Simulation summary

cubic MnPtSb (F-43m, #216), Ge substitutional on Sb, site fraction 1/8 by PBE → density of states within about 0.4 eV of the Fermi level 0.327 states/eV per atom, spin polarisation near the Fermi level 57.70 %, net spin moment of the cell 31.36 μB, largest spin moment on one atom 3.897 μB
In2GaAl3As6 (C2/m), Cd substituting for In, 1 in 6 by LDA → density of states within about 0.4 eV of the Fermi level 0.387 states/eV per atom
hexagonal Pd2Si, Ge substitutional on Si (site 1 of 2), 16.7% Ge substitution by PBE → density of states within about 0.4 eV of the Fermi level 0.236 states/eV per atom
monoclinic ordered NiSi0.25Ge0.75 (Pm, #6), Al substitutional on Ge (site 3 of 3), 8.33% Al substitution by rev-vdW-DF2 → density of states within about 0.4 eV of the Fermi level 0.315 states/eV per atom
trigonal Ge5C (P3m1, #156), neutral He in an interstitial position, 24-atom simulation cell by SCAN → density of states within about 0.4 eV of the Fermi level 0.093 states/eV per atom
AlB2-type ScB2 by rSCAN → density of states within about 0.4 eV of the Fermi level 0.267 states/eV per atom
hexagonal NbWSe4 (P-6m2, #187), neutral Se vacancy (next to 3 W), 24-atom simulation cell by GFN1-xTB (tight binding) → density of states within about 0.4 eV of the Fermi level 0.584 states/eV per atom
orthorhombic Ti2TaNbAl12 (Pmmm, #47), neutral Al vacancy (site 1 of 6), 32-atom simulation cell by r2SCAN → density of states within about 0.4 eV of the Fermi level 0.412 states/eV per atom
rhombohedral HfTa3C4 (R-3m, #166), +3% biaxial strain in the (111) plane by PBE → density of states within about 0.4 eV of the Fermi level 0.327 states/eV per atom
Ta5Ge3 (Fmmm), neutral Ta vacancy (4-fold site), 32-atom cell by r2SCAN → density of states within about 0.4 eV of the Fermi level 0.355 states/eV per atom
RuPd2NiGe2 (P-4m2), Cd substituting for Pd, 1 in 8 by r2SCAN → density of states within about 0.4 eV of the Fermi level 0.558 states/eV per atom
orthorhombic MgCuAl2 (Cmcm, #63) by r2SCAN → density of states within about 0.4 eV of the Fermi level 0.256 states/eV per atom